Computed values

NiAl₅, (110) surface slab, about 8 Å thick, with Cu for the outermost Al by DFT (PBEsol) -> electronic density of states near the Fermi level (within about 0.2 eV) 0.414 states/eV per atom
monoclinic CdPSe₂S [C2/m, monoclinic], two-dimensional structure, 1 layer by DFT-LDA -> ionisation energy 5.8 eV
tetragonal SrMoNiP₂ [I-4m2, tetragonal], neutral Ni self-interstitial, 25-atom cell by DFT (r2SCAN) -> displacement d_max of the most displaced host atom 1.050 Å
V [Fd-3m], (111) surface, 9.9 Å film by DFT (r2SCAN) -> electron work function 4.5 eV [experiment: V (bcc, Im-3m): work function = 4.3 eV (photoelectric emission)]
orthorhombic Cd₂Zn₂S₃Se [Amm2, orthorhombic], substitutional P on the S site (site 2 of 2), 1 in 12 by DFT (r2SCAN) -> substitution energy E_sub 2.5 eV
rhombohedral LiInSe₂ [R-3m, rhombohedral], (10-10)-oriented surface, 11.2 Å film by DFT (r2SCAN) -> γ_surf 0.8 J/m^2
Y3TiFe8 [Cm], Al substituting for Fe (site 2 of 4), 1 in 24 by DFT (r2SCAN) (remark: doubtful) -> electronic density of states near the Fermi level (within about 0.4 eV) 0.673 states/eV per atom, spin polarization P close to the Fermi level -49.12 %, total magnetization of the cell 39.87 μ_B, maximum atom-resolved spin moment 2.600 μ_B
Ti6VSb2 [P-62m] by hybrid DFT (HSE06) -> electronic density of states near the Fermi level (within about 0.4 eV) 0.696 states/eV per atom
YPtPdIn [F-43m], (110) surface, 4.7 Å film by hybrid DFT (HSE06) -> theoretical band gap 0.0 eV
monoclinic Ir₁₄PtAl₃ [Pm, monoclinic], far pair by hybrid DFT (HSE06) -> electronic density of states near the Fermi level (within about 0.4 eV) 0.632 states/eV per atom
rhombohedral Ti₃NbC₂N₂ [R3m, rhombohedral], (11-20)-oriented surface, 4.6 Å film by DFT (r2SCAN) -> mean nearest-neighbour (NN) spacing 2.060 Å, separation of the film's two opposite outermost atomic planes 3.188 Å, minimum nearest-neighbour distance 2.005 Å
rhombohedral Y₄SeS₂ [R-3m, rhombohedral] by hybrid DFT (HSE06) (remark: doubtful: it includes the strain energy of another functional's geometry) -> formation energy per atom -1.9 eV per atom
Au3Sn2Sb, (110) film, about 13 Å thick (on the ordered crystal's own axes), with Ge for the outermost Sn by hybrid DFT (HSE06) (remark: doubtful) -> electronic density of states near the Fermi level (within about 0.2 eV) 0.341 states/eV per atom
tetragonal CrBr₂ [P4₂/mnm, tetragonal], (001)-oriented surface, 9.4 Å film by hybrid DFT (HSE06) -> theoretical band gap 2.1 eV
Ni3N [P6322], neutral Ni vacancy, 24-atom cell by hybrid DFT (HSE06) -> electronic density of states near the Fermi level (within about 0.4 eV) 0.366 states/eV per atom
rhombohedral LaTlSeTe [R3m, rhombohedral] by hybrid DFT (HSE06) -> theoretical direct gap E_g,dir 2.651 eV, hole effective mass (harmonic mean over directions) 0.285 m_e